Calculated properties

DFT-r2SCAN gives the (31-2) facet of Ca$_{4}$CeN$_{4}$ [No. 12] a surface energy per unit area of 0.70 J/m^2. DFT-r2SCAN gives the (110) facet of Ta$_{4}$MoFe [No. 65] a surface energy per unit area of 3.05 J/m^2. DFT-r2SCAN gives the (10-1) surface of Y5ZrN6 [C2/m] a surface energy per unit area of 1.21 J/m^2. r²SCAN+rVV10 predicts that the (210) facet of CdC$_{2}$N$_{4}$H$_{8}$S$_{2}$Br$_{2}$ [No. 62] has a surface energy per unit area of 0.19 J/m^2. DFT-r2SCAN predicts that the (331) facet of manganese mononitride [No. 216] has a surface energy per unit area of 1.32 J/m^2. DFT-r2SCAN gives the (211) facet of Al$_{2}$SnTe [No. 122] a surface energy per unit area of 0.59 J/m^2. DFT-r2SCAN gives the (211) facet of Sc$_{3}$Ni$_{2}$ [No. 127] (without spin polarization) a surface energy per unit area of 1.45 J/m^2. r²SCAN+rVV10 gives the (100) surface of BaZnAsF [P4/nmm] a surface energy per unit area of 0.79 J/m^2. DFT-r2SCAN gives the (001) surface of LiCoN [Pmma] a surface energy per unit area of 0.40 J/m^2. DFT-r2SCAN gives the (110) surface of Hf6Zr3O [Cmc21] a surface energy per unit area of 2.00 J/m^2. DFT-r2SCAN predicts that the (11-26) facet of PrMg$_{2}$Ni$_{7}$Al$_{2}$ [No. 166] (without spin polarization) has a surface energy per unit area of 1.54 J/m^2. r²SCAN+rVV10 gives the (110) facet of CuCdAlTe$_{3}$ [No. 122] a surface energy per unit area of 0.46 J/m^2.